As1 Fe5 Sb3 (Imm2); hybrid DFT (HSE06); net magnetic moment μ 1.5 μB per atom
Ag3 Co3 Ni1 Ru1 (P1); DFT (PBEsol); net magnetic moment μ 0.7 μB per atom
Ag1 Cu1 F6 (R$\bar{3}$), (10$\bar{1}$0) surface, 4.5 Å film; vdW-DF-C09; net magnetic moment μ 0.0 μB per atom
Fe6 Ge6 Sc1 (P6/mmm), (10$\bar{1}$1) surface, 3.8 Å film; DFT (PBEsol) (remark: not the ground state); net magnetic moment μ 0.6 μB per atom
BaAg2VS4 (I222), (010) surface, 7.0 Å film; hybrid DFT (HSE06); net magnetic moment μ 0.1 μB per atom
CoPtCu2 (I4/mmm), (100) surface, 3.6 Å film; DFT (r2SCAN); net magnetic moment μ 0.6 μB per atom
Hf1 S8 Sn1 V2 (Pm), sheet, 1 layer; rVV10; net magnetic moment μ 0.2 μB per atom
F6 Fr1 Rh1 (R$\bar{3}$), (11$\bar{2}$0) surface, 12.0 Å film; hybrid DFT (HSE06) (remark: doubtful: the cell isn't fully relaxed); net magnetic moment μ 0.2 μB per atom
RhPd4Ni4 (I4/mmm), (110) surface, 11.2 Å film; DFT (r2SCAN); net magnetic moment μ 0.7 μB per atom
Cr5 Mg1 Se7 Te1 (R3m); DFT (r2SCAN); net magnetic moment μ 1.1 μB per atom
O4 Pu1 Sr1 (R$\bar{3}$m), (11$\bar{2}$0) surface, 5.8 Å film; PBEsol+SOC (remark: doubtful: differences from other cells or methods may come from unequal k-meshes, smearings or other settings); net magnetic moment μ 0.3 μB per atom
Fe7 Ni2, (0001) film, about 7 Å thick ({111} on the underlying cubic axes), with Ru for the outermost Fe; HISS; net magnetic moment μ 2.3 μB per atom
MgAgAs-type ErNiSb; hybrid DFT (HSE06); net magnetic moment μ 1.0 μB per atom
Mn1 Se4 Sn4 Te1 (I4/m); hybrid DFT (HSE06); net magnetic moment μ 0.5 μB per atom
Au8 V1 (I4/mmm), (110) surface, 6.2 Å film; DFT (r2SCAN) (remark: not the ground state); net magnetic moment μ 0.3 μB per atom
HoB12 (Fm-3m), (001) surface, 7.4 Å film; DFT (r2SCAN); net magnetic moment μ 0.3 μB per atom
Fe1 Sb2 (Pnnm), (010) surface, 16.1 Å film; r²SCAN+rVV10; net magnetic moment μ 0.5 μB per atom
Cr2TeO6 (P42/mnm), (001) surface, 9.1 Å film; r²SCAN+rVV10; net magnetic moment μ 0.4 μB per atom
NbGe, (001) film, about 10 Å thick, with Mn for the outermost Nb; DFT (PBEsol); net magnetic moment μ 0.4 μB per atom
Ir2 V1 (I4$_1$/amd), (001) surface, 11.5 Å film; DFT (PBEsol); net magnetic moment μ 0.0 μB per atom
MnGa3 (P42/mnm), (100) surface, 9.2 Å film; DFT (PBEsol) (remark: doubtful); net magnetic moment μ 0.1 μB per atom
Co5 Mo1 Ti6 (Immm), (001) surface, 12.6 Å film; DFT (PBEsol); net magnetic moment μ 0.0 μB per atom
Au4 Co16 Sc3 Ti1 (P$\bar{4}$3m); DFT (r2SCAN) (remark: doubtful); net magnetic moment μ 1.0 μB per atom
Al5 Co1 (P$\bar{3}$m1), (11$\bar{2}$0) surface, 8.4 Å film; DFT (LDA); net magnetic moment μ 0.1 μB per atom